{"formula": "α-cristobalite SiO2(101) with 4.9 single silanols per nm²", "case": "C atom (in C8H17CoN2; bonded to 3 H and C; C-C 1.50 Å) of the adsorbed product of the step O-H* + Co(iPr-amd)2 → O-Co(iPr-amd)* + HiPr-amd (iPr-amd = N,N'-diisopropylacetamidinato), coverage 0.61 per nm²", "xc": "PBEsol ΔSCF on r2SCAN+rVV10 geometries", "remark": "not checked against measurements; the product may have lower forms", "core-level C 1s binding-energy shift (relative to C bonded to 4 H in gaseous CH4) [eV]": 0.06}